DFT results

[MACE-MPA-0 (machine-learned potential)] PbPd4Sc4Sn in P4/mnc, tetragonal: transverse wave speed cT in a polycrystalline solid = 2.105 km/s, Debye temperature (elastic) = 260.0 K